First-principles data

We ran dielectric-dependent PBE0 on amorphous Si0.7Ti0.3O1.22N0.52 on GaN (remark: a learned potential made the glass) and found that its theoretical electronic band gap of the insulating layer is 5.033 eV. When Sn in place of Si at the interface of NiSi(101) on Si(111) (1.95×10¹⁴ per cm²) is calculated with r2SCAN (remark: an idealized interface; this method failed its lab check), the electron Schottky barrier height is 0.34 eV and the Schottky barrier height for holes is 0.44 eV.